WC-type HfS(11$\bar{2}$0), 8.4 Å film by r2SCAN => surface energy σ 1.99 J/m^2
In$_{2}$CuSb$_{2}$(001) (P2$_{1}$/c), 8.4 Å film by r2SCAN+D4+SOC (remark: doubtful: it includes the strain energy of another functional's geometry) => surface energy σ 0.50 J/m^2
Al$_{2}$FeLiO$_{6}$(010) (C2/m), 8.4 Å film by HSE06 (remark: not the ground state) => surface energy σ 1.40 J/m^2
La5Ga2 (Ibam), (110) surface, 14.0 Å film by HSE12s (remark: doubtful: it includes the strain energy of another functional's geometry) => surface energy σ 0.79 J/m^2
AuPtMg$_{2}$Ba(100) (I4mm), 4.4 Å film by HSE06 (remark: doubtful: it includes the strain energy of another functional's geometry) => surface energy σ 0.77 J/m^2
Cu$_{2}$PtRh(11$\bar{2}$0) (R3m), 5.3 Å film by PET-OMAD-S (machine-learned potential) => surface energy σ 2.23 J/m^2
La8PtAu2 (C2/m), (110) surface, 5.0 Å film by r2SCAN+D3(BJ) (remark: doubtful: it includes the strain energy of another functional's geometry) => surface energy σ 0.91 J/m^2
GaAgTe$_{2}$(11$\bar{2}$0) (R3m), 11.1 Å film by HISS+SOC (remark: doubtful: it includes the strain energy of another functional's geometry) => surface energy σ 0.11 J/m^2
Zr2TiN (Immm), (010) surface, 8.1 Å film by vdW-DF3-opt2 (remark: doubtful: it includes the strain energy of another functional's geometry) => surface energy σ 2.05 J/m^2
NiIr$_{2}$O$_{6}$(001) (P4$_{2}$/mnm), 13.9 Å film by SevenNet-l3i5 (machine-learned potential) => surface energy σ 1.56 J/m^2
AgYSe$_{2}$(100) (P$\bar{4}$2$_{1}$m), 13.2 Å film by r2SCAN+rVV10 (remark: doubtful: it includes the strain energy of another functional's geometry) => surface energy σ 0.73 J/m^2
Ba$_{2}$GeO$_{4}$(001) (I4/mmm), 12.9 Å film by rigid-ion Morse (force field) => surface energy σ 0.64 J/m^2